| compound | symmetry | theory | result |
|---|---|---|---|
| VK2RbF6 | No. 14 | r²SCAN+U | Bader volume averaged over Rb sites 25.4 Å³; Bader volume averaged over K sites 20.0 Å³; Bader volume averaged over V sites 7.8 Å³; Bader volume averaged over F sites 16.7 Å³ |
| NbBe3 | R-3m | r2SCAN | Bader volume averaged over Nb sites 16.0 Å³; Bader volume averaged over Be sites 8.7 Å³ |
| Cr4MnZnS8 | No. 216 | r2SCAN | Bader volume averaged over Zn sites 13.6 Å³; Bader volume averaged over Mn sites 13.7 Å³; Bader volume averaged over Cr sites 9.6 Å³; Bader volume averaged over S sites 23.4 Å³ |
| Rb3Er(PO4)2 | P-3m1 | r2SCAN | Bader volume averaged over Rb sites 24.8 Å³; Bader volume averaged over Er sites 12.6 Å³; Bader volume averaged over P sites 2.7 Å³; Bader volume averaged over O sites 16.5 Å³ |